Compound; Theory; Reacting Pt-F bond length in reactant 1 [Å]; Mayer bond order of the reacting Pt-F bond in the first reactant; Atomic charge of Pt in the first reactant from Hirshfeld population analysis [e]; R_Si–H (reacting bond in reactant 2) [Å]; Mayer's bond order for the reacting silicon-hydrogen bond in the second-listed reactant; Hirshfeld charge of the silicon atom in the second reactant [e]
homogeneous gas reaction in which PtH₂F₄ and SiH₄ swap ligands to yield PtH₃F₃ and SiH₃F; ωB97X-D3(BJ); 2.10; 0.38; 0.69; 1.48; 0.96; 0.29